Formula & Symmetry & Case & Functional & Remark & Result \\
\hline
Re2Mo6WC9 & #189 & - & r2SCAN & - & mean atomic volume 10.2 Å3/atom \\
CoMn2S3 & Cm & - & r²SCAN+rVV10 & - & ρ 3.69 g/cm^3; E_hull (compound itself excluded from the hull) 30 meV atom⁻¹; cohesive energy 4.39 eV/atom \\
Ir4Ni4Ba5Rb3O24 & #187 & - & r2SCAN & - & elastic shear modulus 41 GPa; Young's modulus 109 GPa \\
Mn2BaN2 & #139 & - & r2SCAN & - & maximum local moment m_max 3.28 μ_B; Js 0.00 T; energy gain of the FM state over the most stable alternative spin configuration -669.8 meV per magnetic atom \\
TaMn2Ba4SbO11F & #109 & (001) face & r2SCAN & may be polar & surface energy 1.21 J/m^2 \\
Mo4CP2 & #55 & (101) face & r2SCAN & - & surface energy 1.74 J/m^2 \\
Zr2P4O11F6 & #11 & - & r²SCAN+rVV10 & - & ρ 3.19 g/cm^3; E_hull (compound itself excluded from the hull) 7 meV atom⁻¹; cohesive energy 5.73 eV/atom \\
ordered Sn0.5Ge0.5O2 & #60 & - & r²SCAN+rVV10 & - & calculated smallest direct band-gap energy Eg,dir 2.53 eV \\